Q: What does PBEsol give for the (110) face of NbMo (Pm3̄m, cubic) (d_slab = 9.0 Å)?
A: The surface energy is 2.8 J/m².

Task: estimate the r²SCAN+rVV10 result for the (112̄0) face of Ta₂RuNiSi₂ (R3m, rhombohedral) (d_slab = 4.1 Å).
Answer: surface energy 2.7 J/m²

Task: estimate the MACE-MPA-0 (machine-learned potential) result for the (001) face of ZrTaC₂ (P4/nmm, tetragonal) (d_slab = 9.1 Å).
Answer: surface energy 1.9 J/m²

Task: estimate the HSE06 result for the (100) face of Li₂HgSiSe₄ (I4̄2m, tetragonal) (d_slab = 5.7 Å).
Answer: surface energy 0.5 J/m²

Q: What does SCAN+rVV10 give for the (110) face of B2 ScIr (Pm3̄m, cubic) (d_slab = 6.8 Å) (remark: doubtful: it includes the strain energy of another functional's geometry)?
A: The surface energy is 2.4 J/m².

Task: estimate the LDA result for the (112̄0) face of VGe₂ (vanadium digermanide) (P6₂22, hexagonal) (d_slab = 4.0 Å) (remark: doubtful: it includes the strain energy of another functional's geometry).
Answer: surface energy 1.4 J/m²

Q: What does SevenNet-0 (machine-learned potential) give for the (11-20) surface of AcCuF6 (R-3m) (7.1 Å film)?
A: The surface energy is 0.2 J/m².

Task: estimate the optB88-vdW result for the (110) surface of NbIr4Al5 (P4/mmm) (4.2 Å film) (remark: doubtful: it includes the strain energy of another functional's geometry).
Answer: surface energy 2.1 J/m²

Task: estimate the r²SCAN+rVV10 result for the (010) face of TaNb₂Mo₃ (Cmmm, orthorhombic) (d_slab = 6.9 Å).
Answer: surface energy 3.0 J/m²

Task: estimate the LDA+U result for the (010) face of BaV₂O₆ (barium metavanadate) (P2₁/c, monoclinic) (d_slab = 10.6 Å) (remark: doubtful: it includes the strain energy of another functional's geometry).
Answer: surface energy 0.8 J/m²

Task: estimate the MACE-MPA-0 (machine-learned potential) result for the (100) face of Cd₃S₂Te (Imm2, orthorhombic) (d_slab = 4.3 Å).
Answer: surface energy 0.2 J/m²

Task: estimate the r2SCAN result for the (110) face of monoclinic V₆C₅ (C2/m, monoclinic) (d_slab = 4.2 Å).
Answer: surface energy 3.1 J/m²